Computed values

[HSE06] PdKRbBr₄ in Pmmm, orthorhombic, I-for-Br substitution (I_Br), 1 in 16: energy of substitution = 0.41 eV
[PBEsol] MgCd7SSe7 in P3m1, Zn substituting for Cd (site 6 of 7), 1 in 21: energy of substitution = -0.15 eV